First-principles data

| crystal | case | method | remark | result |
|---|---|---|---|---|
| bare W(110) | H2 adsorbed on a full inhibitor layer of aniline (bound by aniline → C6H6N* + ½ H2; 2.7 per nm²), 1.48 nm² cell | transition-state theory on rev-vdW-DF2//r2SCAN+rVV10 | r2SCAN+rVV10 missed its lab check on layers' densities and losses | lg(k_des/s⁻¹), molecular desorption, T = 150 °C 12.8; lg(k_des/s⁻¹), molecular desorption, T = 250 °C 12.8; lg(k_des/s⁻¹), molecular desorption, T = 350 °C 12.7; lg(k_des/s⁻¹), molecular desorption, T = 450 °C 12.7 |
| a-HfO₂ (6.7 OH/nm²) | H2O adsorbed on a full inhibitor layer of HCOOH (bound by HCOOH + OH* → CHO2* + H2O; 6.7 per nm²), surface cell area 1.19 nm² | HSE06-D3(BJ)//r2SCAN+rVV10 | r2SCAN+rVV10 missed its lab check on layers' densities and losses; one patch of a glass that a learned potential made | molecular ΔE_ads (negative for binding) -0.65 eV |
| c(2×2)-Cl phase on Cu(100), half a monolayer in the fourfold hollow sites | reaction MoO2Cl2 → MoOCl2* + O*, supercell area 1.01 nm², p_gas = 10 Pa | transition-state theory on rev-vdW-DF2//r2SCAN+rVV10 | this method missed its lab check on sticking probabilities; with estimated vibrations | decadic logarithm of the rate coefficient in s⁻¹ for reaction out of the adsorbed state at 250 °C -9.5 |
| amorphous Al₂O₃ with a surface F density of 7.2 nm⁻² | MoCl5 adsorbed on a full inhibitor layer of aniline (bound by aniline → aniline*; 0.9 per nm²), surface cell area 1.11 nm² | transition-state theory on r2SCAN+rVV10 | not checked against measurements; one patch of a glass that a learned potential made; the slab has a lower form; with estimated vibrations | activation energy for molecular desorption from the Arrhenius equation at 400 °C 0.97 eV; log10 of the attempt frequency for molecular desorption in s⁻¹ at 400 °C 18.6; lg(k_des/s⁻¹), molecular desorption, T = 250 °C 9.2; lg(k_des/s⁻¹), molecular desorption, T = 400 °C 11.3; lg(k_des/s⁻¹), molecular desorption, T = 550 °C 12.6 |
| bare TiN(100) surface | reaction [C4H9S]* + LaCp3 → C5H5* + [C4H9S]La(C5H5)2 (LaCp3 = tris(cyclopentadienyl)lanthanum) at a full inhibitor layer of butanethiol (bound by BuSH → C4H9S* + ½ H2; 5.6 per nm²), supercell area 1.78 nm², p_gas = 10 Pa | transition-state theory on rev-vdW-DF2//r2SCAN+rVV10 | not checked against measurements; an inhibitor lifts off the surface, over an unknown barrier; from a constrained structure, not a true saddle; the final products' energy is unknown; the reference layer relaxed to a lower form; with estimated vibrations | log10 of net reaction events per site per second at 150 °C, disregarding competing reactions -51.8; log10 of net reaction events per site per second at 250 °C, disregarding competing reactions -42.1; log10 of net reaction events per site per second at 350 °C, disregarding competing reactions -35.5 |
| a-SiO₂ (4.1 OH/nm²) | reaction O-[C10H23Si]* + Hf(NMe2)4 → O-Hf(NMe2)3* + [C10H23Si]NMe2 (Hf(NMe2)4 = tetrakis(dimethylamido)hafnium) at a full inhibitor layer of (dimethylamino)dimethyl(octyl)silane (bound by SiMe2(nOct)(NMe2) + H* → SiC10H23* + C2H7N; 2.8 per nm²), less one molecule per cell,, supercell area 1.45 nm², p_gas = 10 Pa | transition-state theory on HSE06-D3(BJ)//r2SCAN+rVV10 | not checked against measurements; a higher saddle may lie on the way; an unconfirmed saddle; one patch of a glass that a learned potential made; other bonds change too; the reference layer relaxed to a lower form; the separated products may be too high; the slab has a lower form; with estimated vibrations | log10 of net reaction events per site per second at 150 °C, disregarding competing reactions -28.1; log10 of net reaction events per site per second at 250 °C, disregarding competing reactions -24.0; log10 of net reaction events per site per second at 350 °C, disregarding competing reactions -21.1 |
| bare Ru(0001) | reaction [C8H17S]* + HfCl4 → Cl* + [C8H17S]HfCl3 at a full inhibitor layer of 1-octanethiol (bound by OctSH → C8H17S* + ½ H2; 5.7 per nm²), less one molecule per cell,, 1.57 nm² cell | r2SCAN+rVV10 | not checked against measurements; from a constrained structure, not a true saddle; the products lie above the transition state; the reference layer relaxed to a lower form; the top may be a constrained point on the way into the layer | apparent barrier (transition state vs. separated reactants) 0.66 eV |
| disordered RuO₂ layer on Ru(0001), with 3.8 OH per nm² (a model of ruthenium's native oxide) | reaction [C4H9S]* + Ru(EtCp)2 → EtCp* + [C4H9S]Ru(EtCp) (Ru(EtCp)2 = bis(ethylcyclopentadienyl)ruthenium) at a full inhibitor layer of butanethiol (bound by BuSH + OH* → C4H9S* + H2O; 3.8 per nm²), less one molecule per cell,, supercell area 1.57 nm², p_gas = 10 Pa | transition-state theory on r2SCAN+rVV10 | not checked against measurements; from a constrained structure, not a true saddle; its electronic state is in doubt; one patch of a glass that a learned potential made; the reference layer relaxed to a lower form; with estimated vibrations | decadic logarithm of the reaction probability per incident molecule at 250 °C -30.5 |